β-Si3N4, P(N), 6h Wyckoff site, 3 Si neighbours, mean distance 1.74 Å by r²SCAN with HSE06 band edges (remark: such peaks were too low in GaN) → emission peak if radiative (electron capture at charge +1) 3.56 eV